Simulation summary

## tetragonal CaIr2Si2 in #139
r2SCAN results
inverse absorption coefficient α⁻¹ at 30.4 nm from time-dependent density functional theory: 17.8 nm
inverse absorption coefficient α⁻¹ at 58.4 nm from time-dependent density functional theory: 12.5 nm
TD-DFT reflectivity R at λ = 30.4 nm: 1.87 %
TD-DFT reflectivity R at λ = 58.4 nm: 11.3 %

## wurtzite zinc telluride(11-20) surface in #186
r2SCAN+rVV10 results
surface energy: 0.40 J m-2
measured: ZnTe (F-43m): surface energy = 0.56 J/m² ((110) face, fracture energy, fracture experiments)

## orthorhombic Ba3Sc(CO3)F7 in #63
HSE06+D3 results
calculated minimum vertical gap between the valence and conduction bands: 7.26 eV
density: 4.77 g cm⁻³
formation energy ΔEcp relative to the most competing phases: -1 meV per atom

## tetragonal CuZn2AlTe4 in #121, temperature: 300
PBEsol results
κL in the highest-conductivity direction (BTE, PBEsol, 300 K): 12.35 W m⁻¹ K⁻¹
directionally averaged isotopically pure lattice thermal conductivity κ_lat at 300 K from the Boltzmann transport equation with the PBEsol functional: 12.58 W m⁻¹ K⁻¹
relative contribution of four-phonon processes to the scattering of heat-carrying modes at 300 K, from the Boltzmann transport equation with the PBEsol functional: 18.0 %
MFP above which phonons contribute half of κL at 300 K from the Boltzmann transport equation with PBEsol: 296.7 nm
phonon thermal conductivity in the a direction at 300 K from the BTE with PBEsol force constants: 12.35 W m⁻¹ K⁻¹
κL along b at 300 K (BTE, PBEsol): 12.35 W m⁻¹ K⁻¹

## Ruddlesden-Popper Sr2CoO4
r2SCAN, for the best-conducting or the mean polarisation results
photon energy at which the imaginary part of the interband dielectric function reaches 1 (highest-conductivity polarization or polarization average): 0.59 eV

## RbSr2Nb3O10 in P4/mmm
r2SCAN results
enthalpy of formation: -3.06 eV atom⁻¹

## NiAuF6 in P-1
r2SCAN results
maximum on-site magnetic moment: 1.54 μ_B
saturation magnetization: 0.12 T
energy change from FM to the most stable non-FM ordering: 7 meV per magnetic atom

## inverse spinel diiron nickel tetraoxide in #91
r2SCAN+U with the gap of HSE06, with independent particles results
film extinction coefficient at 248 nm: 1.05
refractive index n of the film at 248 nm: 2.77

## TlScSe2 in R-3m
r2SCAN+rVV10 results
lattice thermal conductivity κa at 300 K from r2SCAN BTE calculations: 1.95 W m⁻¹ K⁻¹
lattice thermal cond. κ_latt ∥ b (T = 300 K, r2SCAN, Boltzmann eq.): 1.95 W m⁻¹ K⁻¹
lattice thermal conductivity along [001] at 300 K obtained by solving the BTE with r2SCAN force constants: 1.34 W m⁻¹ K⁻¹
r2SCAN BTE mean free path Λ50 at 50% thermal conductivity accumulation at 300 K: 5.1 nm
isotopically pure average lattice thermal conductivity at 300 K (r2SCAN, BTE): 1.76 W m⁻¹ K⁻¹
4ph scattering rate Γ_4ph normalised by the total rate for heat-carrying modes at 300 K (BTE with r2SCAN force constants): 23.5 %

## orthorhombic MnCo2In2 in #71
r2SCAN results
magnetization M: 0.00 μ_B/atom

## orthorhombic Y3C in #71
rev-vdW-DF2 results
density: 4.63 g cm⁻³
formation energy ΔEcp relative to the most competing phases: 57 meV per atom
DOS at the Fermi level: 1.39 per eV per atom

## hexagonal NaHgIn in #187
r2SCAN results
calculated energy band gap: 0.00 eV

## hexagonal Nb5N6(10-12) surface in #193
r2SCAN results
vacuum work function: 3.35 eV

## monoclinic Ag2ZnSiS4 in #7
Slack's formula on r2SCAN's elastic constants results
Slack-model lattice thermal conductivity κL at 300 K: 0.858 W m⁻¹ K⁻¹

## Lu2O3 in Ia-3
HSE06 results
calculated minimum vertical gap between the valence and conduction bands: 5.32 eV
density: 9.42 g cm⁻³
formation energy ΔEcp relative to the most competing phases: -650 meV per atom
measured: band gap = 5.8 eV (cubic), density = 9.41 g/cm³ (cubic, 298 K)

## orthorhombic potassium tetrathioantimonate(111) surface in #36
r2SCAN+rVV10 results
surface energy: 0.34 J m-2

## tetragonal CaSnSe2 in #123
r2SCAN+rVV10 results
magnetization M: 0.00 μ_B/atom

## hexagonal Hf6IrSb2 in #189
r2SCAN results
cell volume per atom: 21.1 Å3/atom

## MnCo3Si4 in R3
r2SCAN results
density: 6.62 g cm⁻³
formation energy ΔEcp relative to the most competing phases: 33 meV per atom
crystal binding energy relative to isolated atoms: 4.91 eV atom⁻¹
DOS at the Fermi level: 0.07 per eV per atom

## stannite-type Cu2ZnSiTe4
r2SCAN results
G-modulus: 28 GPa
Young's modulus E: 72 GPa

## hexagonal Mg4Pt2GaGe in #187
r2SCAN results
cell volume per atom: 17.6 Å3/atom

## B2 CaHg
r2SCAN results
density: 7.55 g cm⁻³
formation energy ΔEcp relative to the most competing phases: -74 meV per atom
crystal binding energy relative to isolated atoms: 1.88 eV atom⁻¹
DOS at the Fermi level: 0.545 per eV per atom

## tetragonal potassium monosilicide in #142
HSE06 results
calculated energy band gap: 1.76 eV

## trigonal Pb3Zn3V2TeO14(10-10) surface in #150
r2SCAN results
surface energy: 0.41 J m-2

## PrVO4 in I41/a
r2SCAN results
G-modulus: 55 GPa
Young's modulus E: 147 GPa

## cubic SrLa2O4 in #227
Boltzmann equation in r2SCAN results
off-diagonal fraction κOD/κL at 600 K (BTE, r2SCAN): 10.90 %
ratio of maximum to minimum directional lattice thermal conductivity at 600 K from the Boltzmann transport equation with the r2SCAN functional: 1.00
lowest directional κL at 600 K (r2SCAN, phonon BTE): 3.86 W m⁻¹ K⁻¹
⟨Γ/ω⟩ (phonon BTE, r2SCAN, 600 K): 5.95 %
average κL (r2SCAN, 600 K): 3.86 W m⁻¹ K⁻¹

## tetragonal SrMnPF in #129
HSE06 results
calculated minimum vertical gap between the valence and conduction bands: 1.99 eV

## monoclinic CuMnO2 in #12
r2SCAN+U results
enthalpy of formation: -1.51 eV atom⁻¹

## trigonal Pb2Se3(11-20) surface in #164
r2SCAN+rVV10 results
surface energy: 0.27 J m-2

## trigonal LiCaNi2Ge2(10-12) surface in #164, spin polarization neglected
r2SCAN results
vacuum work function: 3.82 eV

## rocksalt scandium monosulphide in #225, spin-orbit: if heavy
r2SCAN results
ω_log (r2SCAN, with any SOC correction): 16.0 meV
clean-limit London penetration depth (r2SCAN, with any spin-orbit correction): 40 nm
clean-limit coherence length (r2SCAN, with any SOC correction): 62 nm
r2SCAN pairing gap variation over the Fermi surface, with spin-orbit correction if any: 54 %
r2SCAN λ⟨ω²⟩ with spin-orbit correction where applied: 327 meV²
thermodynamic critical field Hc at 0 K: 99 mT

## LiZr2N3 in Cmcm, (001) surface
r2SCAN results
surface energy: 1.09 J m-2